RPBE on rescaled r²SCAN geometries run on Al1 Ni1 (No. 221) (remark: not checked against measurements) finished: bulk Sharvin conductance per unit area in the [111] direction at 300 K = 1.05 ×10¹⁵ S/m²
PBEsol + non-self-consistent spin-orbit coupling on rescaled r²SCAN geometries run on Pd2 Si1 (No. 189) (remark: not checked against measurements) finished: bulk Sharvin conductance per unit area in the [1-210] direction at 300 K = 0.350 ×10¹⁵ S/m²